Calculated properties

Compound & Symmetry & System & Theory & Remark & Result \\
\hline
V3Ga2 & - & (100)-oriented film, about 10 Å thick, with Zn for the outermost Ga & DFT-PBEsol & doubtful: the cells may be in different spin or electronic states, so their differences needn't come from the stated change & net magnetic moment 0.07 μB per atom \\
cubic BaZrO3 & - & Li at the Zr position, 1 in 8 & DFT (LDA) & doubtful: it includes the strain energy of another functional's geometry & substitution energy 11.54 eV \\
PtNi3Al6 & P3m1 & - & MACE-MPA-0 (machine-learned potential) & - & formation energy -0.70 eV per atom \\
ScZrZn3 & - & (010)-oriented film, about 13 Å thick (on the ordered crystal's own axes), with Mg for the outermost Sc & vdW-DF-cx & - & density of states within about 0.2 eV of the Fermi level 0.620 states/eV per atom \\
In2Al2PSb3 & Cm & (010) surface, 10.9 Å film & DFT-r2SCAN & - & surface energy 0.56 J/m² \\
K2Na2SSe & P4mm & neutral vacant K site (13-fold site), 24-atom cell & DFT-r2SCAN & - & mean outward shift of the defect site's first shell of neighbours -0.046 Å; largest shift of a host atom 0.184 Å \\
Ga6AlAs4Sb3 & P1 & P substituting for As (site 2 of 4), 1 in 8 & r2SCANh+SOC & - & calculated widest gap near the Fermi level 1.140 eV; calculated gap between filled and empty levels 1.140 eV \\
monoclinic V6C5 & C2/m & neutral C vacancy (site 1 of 3), 33-atom cell, C-rich & vdW-DF-cx & doubtful: it includes the strain energy of another functional's geometry & formation energy 1.70 eV \\
PdF4 & I41md & Ir substituting for Pd, 1 in 8 & PET-OMat-S (machine-learned potential) & - & substitution energy -1.34 eV \\
CrP2 & C2/m & (100) surface plane, 10.6 Å film & MS1 & doubtful: it includes the strain energy of another functional's geometry & surface energy 1.54 J/m² \\
Ti4ZnInN2 & P-6m2 & S at the N position, 1 in 8 & DFT-HSE06 & - & substitution energy 2.21 eV \\
orthorhombic CuGeO3 & Pmma & Ni substituting for Ge, 1 in 6 & rVV10 & not the ground state & substitution energy 2.87 eV \\
BaSr2CaSe4 & P2/m & Te at the Se position (next to 2 Ba, 1 Ca and 3 Sr), 1 in 16 & DFT-HSE06 & - & lattice constant a 7.736 Å; lattice constant b 4.473 Å; lattice constant c 7.743 Å; mean distance from the doped site to its 6 nearest neighbours 3.254 Å; change in volume per atom 1.354 % \\
BaIrSbO6 & P312 & - & DFT-HSE06 & - & hole mass (harmonic mean over directions) 2.239 m_e; largest spin moment on one atom 1.035 μB \\
AlIn2Sb3 & Imm2 & - & DFT-r2SCAN & doubtful: it includes the strain energy of another functional's geometry & energy of mixing from InSb and AlSb in the Cmcm structure 24.62 meV/atom \\
In2GaSbP2 & C2/m & - & rMS-RPBEl & doubtful: it includes the strain energy of another functional's geometry & energy of mixing from In2GaSb3 and In2GaP3 in the C2/m structure 8.783 meV/atom \\